DFT results

GGA-PBEsol gives Cd2In3GaO8 (space group R-3m, rhombohedral) (remark: doubtful) a harmonic average of the effective mass of holes over crystal directions of 1.500 m_e.
WC predicts that BaSiN2 (space group I-42d) has a harmonic average of the effective mass of holes over crystal directions of 0.753 m_e.
optB88-vdW predicts that Ga4AlP5 (space group I-4m2, tetragonal) has a harmonic average of the effective mass of holes over crystal directions of 0.219 m_e.
optB86b-vdW gives Zn3STe2 (space group Cc, monoclinic) a harmonic average of the effective mass of holes over crystal directions of 0.249 m_e.
r²SCAN predicts that Na2HgTe2 (space group I4/mmm) (remark: doubtful) has a harmonic average of the effective mass of holes over crystal directions of 0.771 m_e.
r²SCAN gives Ba3La4O9 (space group R-3, rhombohedral) (remark: doubtful) a harmonic average of the effective mass of holes over crystal directions of 1.897 m_e.
r²SCAN+D3(BJ)-ATM predicts that K2InF5 (space group P4/mmm, tetragonal) (remark: doubtful) has a harmonic average of the effective mass of holes over crystal directions of 3.536 m_e.
r²SCAN gives Ba2SnPb3O6 (space group P1, triclinic) (remark: doubtful) a harmonic average of the effective mass of holes over crystal directions of 0.896 m_e.
r²SCAN predicts that Cu2HgSiSe2S2 (space group Fmm2) has a harmonic average of the effective mass of holes over crystal directions of 0.390 m_e, a highest Γ-point phonon frequency of the simulation cell of 464.8 1/cm and an energy relative to the composition-weighted average of Cu2HgSiS4 and Cu2HgSiSe4 in their I-42m forms of 6.198 meV/atom.
r²SCAN+rVV10 gives Sr2PbO4 (space group P21/m, monoclinic) (remark: doubtful) a harmonic average of the effective mass of holes over crystal directions of 1.688 m_e.
r²SCAN+SOC gives Rb2AuBi (space group Cmcm, orthorhombic) (remark: doubtful) a harmonic average of the effective mass of holes over crystal directions of 0.732 m_e.
DFT-LDA predicts that Al2GaB2P5 (space group Cm, monoclinic) (remark: doubtful: the gap is so narrow that the bands may be inverted) has a harmonic average of the effective mass of holes over crystal directions of 0.417 m_e.